Task: estimate the ωB97M-V/SMD//B3LYP-D4 result for TS2 (NbO(OH)₂-ONbO(OH)₂ + HCl, Nb–O cleavage, Nb₂O₅ cluster model, aq.) (3 further explicit waters, etchant at 1 mol/L, its parts already together, a path on which the metal first binds the new group; at this point: Nb-O breaks).
Answer: Wiberg bond order between the central Nb and the leaving O 0.04, intrinsic atomic orbital partial charge on the central niobium atom 1.76 e and leaving O atom charge (IAO) -0.64 e